GGA-PBEsol run on Al₂YLaO₆ (R32, rhombohedral), (101̄0) plane strained biaxially by -3% (remark: doubtful: the cells may differ in a second way, such as a distortion that only some of them made, so their differences needn't come from the stated change) finished: shortest Y–neighbor distance in the first coordination shell = 2.285 angstrom, maximum first-shell Y–neighbour separation r_max = 2.311 angstrom